## fcc Ir Σ5 (310)[001] symmetric tilt grain boundary with Mg segregant, segregant areal density 1.07 nm^-2
r²SCAN results
remark: this method missed its lab check
segregation energy from its most stable site in bulk Ir (negative if bound) (most stable site): -0.62 eV